Calculated properties

α-cristobalite SiO<sub>2</sub>(101) surface with 4.9 single silanol groups per nm², band of the symmetric C-H stretch of CH3 bonded to In (2 modes per cell) at the reacting site after the step Hf-O-H* + InMe3 → Hf-O-InMe2* + CH4 (earlier: HfCl4 binds at O-H and loses Cl as HCl, then H2O replaces the grafted group's Cl with OH, releasing HCl (three times)), 1.6 nm² cell by PBEsol (remark: not checked against measurements; noisy force constants; the product may have lower forms; rough, from few k-points) -> IR band intensity per simulation cell (sum over both field directions parallel to the surface) 9.8 km/mol
amine-functionalized monoclinic HfO<sub>2</sub>(001) (3.8 bridging NH<sub>2</sub> per nm², 3.8 bridging OH per nm²), band of the antisymmetric N-H stretch of NH2 bonded to two Hf (2 modes per cell) at the reacting site before the step N-H* + MoO2Cl2 → N-MoO2Cl* + HCl, 1.1 nm² cell by PBEsol (remark: not checked against measurements; rough, from few k-points) -> IR band intensity per simulation cell (sum over both field directions parallel to the surface) 8.2 km/mol
a-InGaZnO<sub>4</sub> surface at a coverage of 6.9 OH/nm², band of the Si-H stretch of SiH3 bonded to O (the 2nd highest in wavenumber of 3 such; one mode per cell) at the reacting site before the step O-SiH3* + H2O → O-SiH2(OH)* + H2 (earlier: SiH3(NiPr2) binds at O-H and loses NiPr2 as HNiPr2), 1.2 nm² cell by r2SCAN+rVV10 (remark: not checked against measurements; one small patch, and a learned potential made the glass) -> surface-normal component of the infrared intensity per cell 32 km/mol
bare Mo(110) surface, band of the antisymmetric Mo-N stretch of NH2 bonded to two Mo (2 modes per cell) at the reacting site after the step N2H4 → NH2* + NH2* (N2H4 dissociates at its N-N bond), 1.1 nm² cell by PBEsol (remark: not checked against measurements; the product may have lower forms) -> surface-normal component of the infrared intensity per cell 0.0 km/mol
Si(001)-(2×1) surface terminated with hydrogen except at the reaction site, band of the antisymmetric deformation of SiH3 bonded to Ge (2 modes per cell) at the reacting site after the step SiH3CH3(g) → SiH3* + CH3* (at neighbouring atoms of two dimers in one row (bare Ge and bare Ge)), 2.4 nm² cell by r2SCAN+rVV10 (remark: not checked against measurements; the product may have lower forms) -> surface-normal component of the infrared intensity per cell 3.2 km/mol
hydroxylated α-Al<sub>2</sub>O<sub>3</sub>(0001) with a bridging OH density of 15.3 nm⁻², band of the O-H stretch of hydrogen-bonded OH bonded to two Al and Ti (the higher in wavenumber of 2 such; one mode per cell) at the reacting site after the step O-SiMe3* + TiCl4 → O-TiCl3* + SiMe3Cl (earlier: SiMe3(NMe2) binds at O-H and loses NMe2 as HNMe2), 1.4 nm² cell by r2SCAN+rVV10 (remark: not checked against measurements; the product may have lower forms) -> surface-normal component of the infrared intensity per cell 2.2 km/mol
β-Si3N4(0001) with 6.0 NH2 and 6.0 NH per nm², band of the antisymmetric C-H stretch of CH3 bonded to N (the lower in wavenumber of 2 such; 4 modes per cell) at the reacting site before the step N-Hf(NH2)(NMe2)2* + NH3 → N-Hf(NH2)2(NMe2)* + HNMe2 (earlier: Hf(NMe2)4 binds at N-H and loses NMe2 as HNMe2, then NH3 replaces the grafted group's NMe2 with NH2, releasing HNMe2), 1.5 nm² cell by PBEsol (remark: not checked against measurements) -> surface-normal component of the infrared intensity per cell 100 km/mol
bare Ru(0001) surface, band of the C-H stretch of CH3 bonded to Al and Ru (one mode per cell) at the reacting site after the step AlMe3 → AlMe2* + Me*, 1.0 nm² cell by rev-vdW-DF2 (remark: not checked against measurements; the product may have lower forms) -> surface-normal component of the infrared intensity per cell 5.4 km/mol